Within MACE-MPA-0 (machine-learned potential), monoclinic Cd2Zn2Se3Te (space group C2, monoclinic) (remark: without LO-TO splitting) is found to have an ω_max(Γ) of 189 1/cm.
Li2CrO2 (space group P-3m1) was studied in DFT-r2SCAN (remark: not the ground state; without LO-TO splitting), where its ω_max(Γ) equals 732 1/cm.
Within DFT-HSE06, rhombohedral zinc gallium oxide (Zn2Ga2O5) (space group R3m, rhombohedral) (ε_biax = +3% in the (10-10) plane, all other strains zero) (remark: without LO-TO splitting) is found to have an ω_max(Γ) of 631 1/cm.
Within DFT-r2SCAN, Bi2Ir (space group Fm-3m) (remark: without LO-TO splitting) is found to have an ω_max(Γ) of 118 1/cm.
hexagonal platinum telluride (Pt2Te) (space group P63/mmc, hexagonal) (+4.5% [1-100] uniaxial strain, lateral dimensions fixed) was studied in DFT-PBEsol (remark: without LO-TO splitting), where its ω_max(Γ) equals 151 1/cm.
Y2Sc3In2N7 (space group R3m) (-3% biaxial strain in the (0001) plane) was studied in DFT-HSE06 (remark: without LO-TO splitting), where its ω_max(Γ) equals 681 1/cm.
triclinic BeCu2SnSeS3 (space group P1, triclinic) was studied in DFT-HSE06 (remark: without LO-TO splitting), where its ω_max(Γ) equals 514 1/cm.
ZnHgTi2O6 (space group R3) (-1.2% uniaxial strain along [0001]) was studied in DFT-PBEsol (remark: without LO-TO splitting), where its ω_max(Γ) equals 674 1/cm.
tetragonal intermetallic AgCu5 (space group P4/mmm, tetragonal) (+0.75% axial strain in the [110] direction) was studied in DFT-r2SCAN (remark: without LO-TO splitting), where its ω_max(Γ) equals 246 1/cm.
monoclinic barium lanthanum oxide (Ba3LaO4) (space group C2/m, monoclinic) (ε_biax = -4.5% in the (001) plane, all other strains zero) was studied in DFT-r2SCAN (remark: without LO-TO splitting), where its ω_max(Γ) equals 414 1/cm.
Within PET-MAD-S 1.6+D3(BJ) (machine-learned potential), rhombohedral mercury magnesium sulfide (HgMg3S4) (space group R3m, rhombohedral) (remark: without LO-TO splitting) is found to have an ω_max(Γ) of 402 1/cm.
Within DFT-PBEsol, orthorhombic intermetallic Rh2Ni2Mg3In (space group Fmmm, orthorhombic) (ε_biax = +3% in the (100) plane, all other strains zero) (remark: without LO-TO splitting) is found to have an ω_max(Γ) of 306 1/cm.
Heusler TiRu2Sn was studied in DFT-r2SCAN (remark: without LO-TO splitting), where its ω_max(Γ) equals 231 1/cm.
Na2ScPS4 (space group P2/m) was studied in DFT-PBEsol (remark: without LO-TO splitting), where its ω_max(Γ) equals 364 1/cm.
Within MACE-MPA-0 (machine-learned potential), monoclinic intermetallic Mg3Pt6CoNi2 (space group C2/m, monoclinic) (remark: without LO-TO splitting) is found to have an ω_max(Γ) of 335 1/cm.
triclinic Bi3SbS4Br4 (space group P1, triclinic) was studied in SevenNet-0+D3(BJ) (machine-learned potential) (remark: without LO-TO splitting), where its ω_max(Γ) equals 297 1/cm.
tetragonal strontium thioaluminate (space group I422, tetragonal) was studied in DFT-PBEsol (remark: without LO-TO splitting), where its ω_max(Γ) equals 506 1/cm.
Within r2SCAN+D3(BJ)-ATM, cubic strontium indium niobium oxide (Sr2InNbO6) (space group Fm-3m, cubic) (remark: without LO-TO splitting) is found to have an ω_max(Γ) of 866 1/cm.
monoclinic AsSeCl (space group C2/m, monoclinic) (at 3 GPa) was studied in PET-MAD-S 1.6+D3(BJ) (machine-learned potential) (remark: without LO-TO splitting), where its ω_max(Γ) equals 285 1/cm.
monoclinic KGaSSe (space group C2/m, monoclinic) was studied in rVV10 (remark: without LO-TO splitting), where its ω_max(Γ) equals 316 1/cm.
rhombohedral PbSnSSe (space group R-3m, rhombohedral) (-3% isotropic strain within the (0001) plane) was studied in PET-MAD-S 1.6 (machine-learned potential) (remark: without LO-TO splitting), where its ω_max(Γ) equals 232 1/cm.
rhombohedral silver aluminium diselenide (space group R-3m, rhombohedral) was studied in DFT-r2SCAN (remark: without LO-TO splitting), where its ω_max(Γ) equals 373 1/cm.
Within DFT-PBEsol, tetragonal MgZnGeS4 (space group I-4, tetragonal) (+2.4% [110] uniaxial strain, lateral dimensions fixed) (remark: without LO-TO splitting) is found to have an ω_max(Γ) of 376 1/cm.
rhombohedral lead cadmium tin telluride (Pb2CdSnTe4) (space group R-3m, rhombohedral) was studied in DFT-PBEsol (remark: without LO-TO splitting), where its ω_max(Γ) equals 130 1/cm.